DFT results

r2SCAN+rVV10 run on Ba4SnTeI2 [P2/m] finished: computed band gap with spin-orbit coupling = 0.00 eV
r2SCAN meta-GGA run on MgNiP [Pnma] finished: plasma frequency = 3.89 eV, rms Fermi velocity = 4.28 ×10⁵ m/s, resistivity times mean free path = 14.6 ×10⁻¹⁶ Ω m², lowest plasma frequency = 2.39 eV, highest plasma frequency = 5.33 eV, resistivity times mean free path along best axis = 7.58 ×10⁻¹⁶ Ω m²
r2SCAN meta-GGA run on La2AuZn [Pmma] finished: nearest neighbours (La–Zn) = 3.19 Å, nearest neighbours (La–Au) = 3.20 Å
r2SCAN meta-GGA run on LaIrAsO [P4/nmm] finished: interband ε2 (0.5 eV) = 0.46, interband ε2 (0.75 eV) = 3.6, interband ε2 (1 eV) = 4.8, interband ε2 (1.25 eV) = 5.6, interband ε2 (1.5 eV) = 6.4, interband ε2 (2 eV) = 4.7
r2SCAN+rVV10 run on C13H13N3O4 [P21] finished: volume = 9 Å³ per atom
r2SCAN+rVV10 run on LiAg2Bi3Se6 [C2/m] finished: mean Bader basin volume (Li) = 4.1 Å³, mean Bader basin volume (Ag) = 19.5 Å³, mean Bader basin volume (Bi) = 23.4 Å³, mean Bader basin volume (Se) = 29.6 Å³
r2SCAN meta-GGA run on KSbBrF3 [P-1] finished: nearest neighbours (Sb–F) = 1.97 Å, nearest neighbours (K–F) = 2.68 Å, nearest neighbours (Sb–Br) = 3.06 Å
r2SCAN meta-GGA run on CoMnS4 [P21/c] finished: formation energy = -0.5 eV per atom